Computed values

NiSbO2 (C222_1), (110) face, 8.8 Å film by PBEsol+U => electron affinity 3.77 eV
ZrTi3C3N (R3m), neutral Ti vacancy (site 3 of 3), 32-atom cell by r2SCAN => mean outward shift of the defect site's first shell of neighbours 0.094 Å, largest shift of a host atom 0.113 Å
Ti4Ru (R-3m), (11-20) face, 8.8 Å film by TM => work function 4.38 eV
Ta4Nb4Co (I4/mmm) by TM => density of states within about 0.4 eV of the Fermi level 1.037 states/eV per atom
ordered Sn0.4Si0.2Ge0.4 (Cm), substitutional phosphorus on the germanium site (next to 1 Ge, 1 Si and 2 Sn), 12.5% P by r2SCAN+rVV10 => density of states within about 0.4 eV of the Fermi level 0.235 states/eV per atom
Ni6ZnCdO14 (R3) by r2SCAN => volume 10.7 Å³/atom
PdGa4Al (I4/mcm), substitutional cadmium on the aluminum site, 25% Cd by SCAN+rVV10 (remark: doubtful) => density of states within about 0.4 eV of the Fermi level 0.279 states/eV per atom
Ba2TlNbO6 (I4/m), Mg substituting for Tl, 1 in 4 by PBEsol (remark: doubtful: the moment doesn't fit the electron count, so bands are partly filled on this k-mesh) => net spin moment of the cell 0.795 μB, largest spin moment on one atom 0.065 μB
MnAu8Cu2, film, in (110) orientation,, about 8 Å thick (on the ordered crystal's own axes) by PBEsol => density of states within about 0.2 eV of the Fermi level 0.377 states/eV per atom, spin polarisation near the Fermi level -9.68 %, largest spin moment on one atom 4.100 μB
A15 V3Pt (Pm-3n), Mo substituting for V, 1 in 24 by r2SCAN+SOC (remark: doubtful: it includes the strain energy of another functional's geometry) => substitution energy 0.57 eV
TiMo3 (Fm-3m), (110) face, 6.6 Å film by SCAN+rVV10 => work function 4.74 eV
Tl2Cu2HfS4 (C2/m), (010) surface, 5.6 Å film by PBEsol => ionization energy 4.35 eV
Mg5Pd4Ni (P4/mmm), (101) face, 11.8 Å film by BEEF-vdW (remark: doubtful) => density of states within about 0.2 eV of the Fermi level 0.426 states/eV per atom
HfFePtAl (F-43m), (110) face, 6.6 Å film by r2SCAN => work function 4.44 eV
ZrNi2Sn (P6_3/mmc) by r2SCAN => density of states within about 0.2 eV of the Fermi level 0.652 states/eV per atom
fluorite-type platinum dialuminide (Fm-3m), substitutional silver on the aluminum site, 1 in 16 by AM05 => density of states within about 0.4 eV of the Fermi level 0.392 states/eV per atom